Calculated properties

1. CuGePS in R3m, (11-20) surface plane, 3.7 Å thick layer: DFT-HSE06 calculated bandgap energy 2.1 eV
2. CrMnAl2 in P4mm, (110) surface plane, 6.1 Å thick layer: DFT-HSE06 calculated bandgap energy 0.0 eV